{"formula": "(010) AlCuCOCl₄ surface", "sg": "#2", "case": "outermost layer a half-occupied layer of Cl, subsurface O", "xc": "r²SCAN+rVV10", "mean of the two principal surface stresses (tension positive) [N/m]": 0.0}
{"formula": "PdZnF₆", "sg": "#148", "case": "Li_Zn defect", "xc": "r²SCAN with HSE06 band edges", "remark": "further charges may be stable", "acceptor level (0/−1) above E_v [eV]": 1.12, "acceptor level (0/−1) below E_c [eV]": 2.75}
{"formula": "beta-WO₃", "sg": "#60", "case": "Va_W defect", "xc": "r²SCAN with HSE06 band edges", "remark": "further charges may be stable", "double donor level (+2/+1) above E_v [eV]": 1.35, "double donor level (+2/+1) below E_c [eV]": 1.53, "transition level (+1/−1) above E_v [eV]": 1.53, "transition level (+1/−1) below E_c [eV]": 1.35, "double acceptor level (−1/−2) above E_v [eV]": 1.89, "double acceptor level (−1/−2) below E_c [eV]": 0.99}
{"formula": "(011̄2) RuNi₃La₂ surface", "sg": "#166", "case": "outermost layer a half-occupied layer of Ni, subsurface La", "xc": "r2SCAN", "outward displacement of the outermost Ni atoms relative to the slab centre [Å]": -0.36}
{"formula": "Al0.867Mn0.133Sb", "sg": "F-43m", "case": "random alloy", "xc": "r²SCAN+rVV10", "mean abs. μ_spin in Mn spheres [μ_B]": 4.10}
{"formula": "Al₂MgO₄", "sg": "#63", "case": "Va_Al defect", "xc": "r²SCAN with HSE06 band edges", "spectral width of the emission at T = 300 K (e⁻ capture, initial q = -2) [eV]": 0.80}
{"formula": "(0001) V₂C surface", "sg": "#164", "case": "outermost layer V, subsurface C", "xc": "r2SCAN", "mean of the two principal surface stresses (tension positive) [N/m]": 0.2}
{"formula": "ZnO", "sg": "P63mc", "case": "N on O's site, site 2b at 1/3 2/3 0.96, in the growth that favours it most", "xc": "r²SCAN with HSE06 band edges", "remark": "further charges may be stable", "formation energy (charge 0, Fermi level at VBM) [eV]": 2.35, "formation energy (charge -1, Fermi level at VBM) [eV]": 4.00}
{"formula": "(100) AuMgSr surface", "sg": "#62", "case": "outermost layer Sr, subsurface Mg", "xc": "r2SCAN", "outward displacement of the outermost Sr atoms relative to the slab centre [Å]": -0.06}
{"formula": "Ni0.875Mg0.125TiO3", "sg": "R-3", "case": "random alloy", "xc": "r²SCAN+U", "mean abs. μ_spin in Ni spheres [μ_B]": 1.69}
{"formula": "SnAg₂Te₂S", "sg": "#36", "case": "N_Te defect", "xc": "r²SCAN+rVV10 with HSE06 band edges", "0–0 transition energy for electron capture starting from charge state 0 [eV]": 0.31, "lattice relaxation energy for electron capture by the 0 charge state [eV]": 0.12, "mean energy of the phonons coupled to electron capture by a center of charge 0 [meV]": 24, "classical ΔE_b for nonradiative electron capture at charge 0 [eV]": 0.08, "emission peak energy for radiative electron capture in charge state 0 [eV]": 0.20, "spectral width of the emission at T = 300 K (e⁻ capture, initial q = 0) [eV]": 0.19}
{"formula": "La2MgO4", "sg": "Cmce", "case": "(010) surface, ending in O over La", "xc": "r2SCAN", "outward displacement of the outermost O atoms relative to the slab centre [Å]": -0.01}
{"formula": "BaNbSbO6", "sg": "P-31c", "case": "Eu on Ba's site", "xc": "r²SCAN with HSE06 band edges", "number of unpaired electrons per defect of charge +1": 6, "number of unpaired electrons per defect of charge 0": 7}
{"formula": "(011) V₂NbB₄ surface", "sg": "#71", "case": "outermost layer a half-occupied layer of Nb, subsurface V", "xc": "r2SCAN", "specific surface energy [J m-2]": 4.0}
{"formula": "Zn3Te2Se", "sg": "Cc", "case": "F on Te's site, site 4a at 0.38 0.08 0.14", "xc": "r²SCAN+rVV10 with HSE06 band edges", "transition level (+1/−1) above E_v [eV]": 1.35, "transition level (+1/−1) below E_c [eV]": 0.88}
{"formula": "HgZnS2", "sg": "Cm", "case": "Zn vacancy, site 2a at 0.75 0 0.24, in the growth that favours it most", "xc": "r²SCAN with HSE06 band edges", "remark": "further charges may be stable", "formation energy (charge +4, Fermi level at VBM) [eV]": 0.82, "formation energy (charge +2, Fermi level at VBM) [eV]": 0.98, "formation energy (charge +1, Fermi level at VBM) [eV]": 1.80, "formation energy (charge 0, Fermi level at VBM) [eV]": 1.88, "formation energy (charge -2, Fermi level at VBM) [eV]": 3.12}